formula  symmetry  system  method  remark  result
tetragonal V₂PdAg  #123  -  HSEsol  without LO-TO splitting  highest-frequency Γ mode without LO–TO splitting 251 cm-1
FeIr4Ni2Pd  Pm  -  SevenNet-0 (machine-learned potential)  -  formation enthalpy 0.05 eV per atom
Cs2InSb  P21/m  +0.5% uniaxial strain along [010]  RS-DDH  -  theoretical energy gap 0.95 eV
Ga3P2As  Immm  on the lattice of In3P2As  DFT-LDA  -  DOS near E_F (about ±0.2 eV) 0.652 states/eV per atom